First-principles data

NiAs-type nickel(II) telluride
functional: r2SCAN
formation energy: -0.17 eV atom⁻¹
experiment: formation enthalpy = -38 kJ/mol (298 K)

trigonal VMoS3Se (P3m1, no. 156)
functional: PBE+D3(BJ)
formation energy: -0.93 eV atom⁻¹

NdCo12B6 (R-3m)
functional: PBE
formation energy: -0.35 eV atom⁻¹

tetragonal In3Te2S (I4/mmm, no. 139)
functional: LDA
remark: doubtful: it includes the strain energy of another functional's geometry
formation energy: -0.36 eV atom⁻¹